- InGaZnO$_{4}$ (amorphous), Zn atom (bonded to 4 O; 2.96 Å from the defect) at an O vacancy holding one H (charge -1; as H on metal; the missing O was bonded to 1 Ga and 2 Zn; nearest metals Ga at 1.8 Å, Zn at 2.1 Å, In at 2.5 Å, Zn at 3.0 Å and Zn at 3.4 Å): r2SCAN (remark: not checked against measurements; a learned potential made the glass; metals trap two of the electrons, and in HSE06 such forms are almost never as stable as charge +1; includes a lasting rearrangement of the glass; without the cell's charged background, about 0.2 eV higher per unit of positive charge; with the core hole its sign may differ) initial-state Zn 1s core-level shift (CLS) from the mean Zn binding energy in the defect-free film 0.63 eV, initial-state ΔBE(Zn 1s) vs. the same atom without the defect 0.73 eV
- amorphous indium zinc oxide with an atomic In:Zn ratio of 1:3, Zn atom (bonded to 4 O; 3.64 Å from the defect) at an O vacancy holding one H (charge -1; as H on metal; the missing O was bonded to 1 In and 3 Zn; nearest metals Zn at 2.0 Å, Zn at 2.1 Å, Zn at 2.4 Å, In at 2.5 Å and Zn at 3.1 Å): r2SCAN (remark: not checked against measurements; a learned potential made the glass; it may ionize in a larger cell; metals trap two of the electrons, and in HSE06 such forms are almost never as stable as charge +1; includes a lasting rearrangement of the glass; without the cell's charged background, about 0.2 eV higher per unit of positive charge; with the core hole its sign may differ) initial-state Zn 1s core-level shift (CLS) from the mean Zn binding energy in the defect-free film -0.16 eV, initial-state ΔBE(Zn 1s) vs. the same atom without the defect -0.02 eV